When YScO3(110) [Pnma] deposited on Sr2Sn(100) [Pnma] is calculated with r2SCAN+rVV10, the work of separation is 1.68 J/m², the shortest distance across is 2.36 Å and the interface dipole is -0.393 eV.
We ran r2SCAN+rVV10 on ScSe(100) [Fm-3m] deposited on Ag2ZnSnS4(001) [I-42m] and found that its shortest distance across is 2.33 Å and its interface dipole is -1.78 eV.
When Ga2O3(01-12) [R-3c] deposited on ZnPtF6(01-12) [R-3] is calculated with r2SCAN+rVV10 with HSE06 band edges, the valence offset (film less substrate) is -0.282 eV and the conduction offset (film less substrate) is 0.0852 eV.
We ran r2SCAN+rVV10 on MgCoSi2 in Cmcm and found that its work of adhesion to MgO(001) by r2SCAN+rVV10 is 0.82 J/m², its energy of the interface with MgO(001) by r2SCAN+rVV10 is 2.10 J/m² and its wetting ratio with MgO(001) by r2SCAN+rVV10 is 0.25.